First-principles data

formula; space group; case; method; remark; surface energy [J/m²]
Ba2ZnSn intermetallic; No. 225; (110) slab, thickness t = 8.7 Å; HSE06; doubtful: it includes the strain energy of another functional's geometry; 0.5
Ir5InAl4; P4/mmm; (110) surface, 8.4 Å film; optPBE-vdW; doubtful: it includes the strain energy of another functional's geometry; 1.9
lanthanum cobalt carbide LaCoC2; No. 38; (110) slab, thickness t = 11.8 Å; r2SCAN+rVV10; -; 1.6
Cd3Hg2STe4; No. 160; (11-20) slab, thickness t = 6.8 Å; LDA; doubtful: it includes the strain energy of another functional's geometry; 0.3
Cs3BAs2; C2/c; (110) surface, 13.5 Å film; LDA; doubtful: it includes the strain energy of another functional's geometry; 0.2
In2Al3P3Sb2; No. 160; (11-20) slab, thickness t = 6.2 Å; PET-OMAD-S (machine-learned potential); -; 0.6
iron arsenide Fe3As; No. 194; (0001) slab, thickness t = 10.5 Å; HSE06; doubtful: it includes the strain energy of another functional's geometry; 1.2
Co2Pt6Ni intermetallic; No. 69; (010) slab, thickness t = 22.5 Å; r2SCAN; -; 1.7
ordered Mg0.5Cd0.5S; No. 160; (11-20) slab, thickness t = 10.2 Å; PBEsol; -; 0.5
Co2PtNi4 intermetallic; No. 44; (010) slab, thickness t = 8.7 Å; EAM (force field); -; 2.1
TaRh3; P63/mmc; (10-10) surface, 9.5 Å film; PBEsol; -; 3.0
ytterbium aluminum germanide YbAl2Ge2; No. 164; (0001) slab, thickness t = 13.5 Å; r2SCAN; -; 0.9
cobalt palladium silicide CoPdSi4; No. 166; (11-20) slab, thickness t = 7.7 Å; MACE-MPA-0 (machine-learned potential); -; 1.3
Pt4Au5 intermetallic; No. 139; (110) slab, thickness t = 18.1 Å; r2SCAN+D3(BJ)-ATM+SOC; doubtful: it includes the strain energy of another functional's geometry; 2.0
Ti4MoCo3 intermetallic; No. 123; (110) slab, thickness t = 10.7 Å; EAM (force field); -; 1.7
V2Ru intermetallic; No. 164; (0001) slab, thickness t = 13.3 Å; r2SCAN; -; 2.9
ZrIr intermetallic; No. 63; (001) slab, thickness t = 6.5 Å; PBEsol; -; 2.2
CoSn4 intermetallic; No. 142; (110) slab, thickness t = 8.7 Å; HSE06; doubtful: it includes the strain energy of another functional's geometry; 0.7
Pb7S3Se4; No. 12; (100) slab, thickness t = 8.6 Å; TM; doubtful: it includes the strain energy of another functional's geometry; 0.5
ScNbO4 (scandium niobate); No. 15; (010) slab, thickness t = 10.5 Å; r2SCAN+D3(BJ); doubtful: the cells may differ in a second way, such as a distortion that only some of them made, so their differences needn't come from the stated change; 1.3
HfZrCN; I-4m2; (100) surface, 4.6 Å film; LDA; doubtful: it includes the strain energy of another functional's geometry; 2.2
sodium tantalum vanadium selenide Na2TaVSe4; No. 187; (11-20) slab, thickness t = 5.2 Å; r2SCAN; -; 0.7
hafnium titanium nitride HfTi2N; No. 65; (100) slab, thickness t = 4.6 Å; MACE-MPA-0 (machine-learned potential); -; 1.6
Ti3NbC2N2; No. 160; (11-20) slab, thickness t = 4.6 Å; HSE06; doubtful: it includes the strain energy of another functional's geometry; 3.4